At the DFT-PBE level, Cu7GeSi (No. 156) shows a theoretical bandgap of 0.0 eV.
According to RPBE, Ga2AlP3 (Cmc21) (Cmc21 order with 56% unlike pairs) has a theoretical bandgap of 1.7 eV.
According to DFT-PBE, PdPtFe2 (No. 47) (in the unit cell of Fe2PtNi) has a theoretical bandgap of 0.0 eV.
According to PBE+D3(BJ), CdHgCl2Br2 (P21/m) (-1.6% uniaxial strain along [010]) has a theoretical bandgap of 2.2 eV.